Simulation summary

Formula & Symmetry & System & Functional & Remark & Result \\
\hline
ordered In$_{2}$S$_{2.5}$Se$_{0.5}$ & C2 & neutral Se on the S site (Se$_{S}$) (site 3 of 3), 40-atom supercell, referenced to the pure elements & LDA & - & E$_{f}$ 0.39 eV \\
(010) ordered Ge$_{0.25}$Si$_{0.75}$ surface & Pmc2$_{1}$ & H-terminated 6.7 Å slab & r2SCAN & - & electron affinity χ 3.46 eV \\
ordered Ba$_{0.75}$Sr$_{0.25}$SiN$_{2}$ & Cm & - & revPBE+D3(BJ) & doubtful: it includes the strain energy of another functional's geometry & mixing enthalpy with respect to Cmce BaSiN$_{2}$ and Cmce SrSiN$_{2}$ 8.698 meV/atom \\
HfSnS2Se2 & Pm & - & PET-OMAD-S+D3(BJ) (machine-learned potential) & without LO-TO splitting & highest optical phonon frequency at Γ 315 cm^-1 \\
NiCu$_{3}$ & Pm-3m & - & PET-OMat-S (machine-learned potential) & - & θ$_{D}$^el 377.6 K \\
SnBiSbS4 & - & sheet & LDA & doubtful & valence band maximum below the vacuum level 6.01 eV \\
(111) cubic SnMg$_{2}$ surface & - & d$_{slab}$ = 11.7 Å & optB88-vdW & - & surface energy σ 0.59 J/m² \\
Ga2O3 & P-1 & neutral H interstitial, 30-atom cell, Ga-rich & PBE & - & E$_{f}$ 1.15 eV \\